Simulation summary

DFT (PBEsol) gives the (100) surface of CrAs in Pnma (5.6 Å film) (remark: doubtful: the cells may differ in a second way, such as a distortion that only some of them made, so their differences needn't come from the stated change) a magnetic moment of 1.24 μB/atom.

rSCAN predicts that TiVWNbO8 in Pmmm has a magnetic moment of 0.25 μB/atom.

DFT (PBE) predicts that Sn2Si3C5 in P3m1 has a lattice constant a of 3.298 Å and a lattice constant c of 13.59 Å.

DFT (PBE) gives the (11-20) WMoSb2 surface in P-6m2 (3.6 Å slab) a work function of 4.71 eV.